Computed values

When phosphorus replacing sulfur (site 2 of 2) in rhombohedral Mo$_{2}$S$_{2}$SeTe [R3m] (12.5% P-doped) is calculated with r²SCAN+rVV10, the theoretical energy separation between the highest filled and lowest empty states is 0.000 eV.